Simulation summary

As substituting for S (site 2 of 6) in Mo3SnS6Se2 (P3m1) (1 in 18) was studied in HSE06, where its electronic density of states near the Fermi level (within about 0.4 eV) equals 0.095 states/eV per atom.